Calculated properties

1. Cd2Pb3Se5 (R-3m): SevenNet-0 (machine-learned potential) formation energy -0.53 eV/atom
2. BaSrGa6AlIn (Imm2), +1% biaxial strain in the (010) plane: PET-MAD-S 1.6 (machine-learned potential) volume 23.2 Å³/atom
3. ordered CuSn0.5Si0.5H6 (P-1): GGA-PBEsol density of states within about 0.4 eV of the Fermi level 0.125 states/eV per atom
4. Ca2Hf7O16 (R-3): GGA-PBEsol hole mass (harmonic mean over directions) 3.277 m_e
5. ordered Mg0.8Zn0.2S0.8Se0.2 (P1): HSE volume 22.7 Å³/atom
6. N2Ni3Y3Zn2 (R-3m): PET-OMat-S (machine-learned potential) formation energy -0.41 eV/atom
7. NOCl (nitrosyl chloride) (Pnma): evGW0@r2SCAN theoretical smallest direct gap 3.595 eV
8. Be2CdSe3 (Cc): GGA-PBEsol mean electron effective mass 0.19 m_e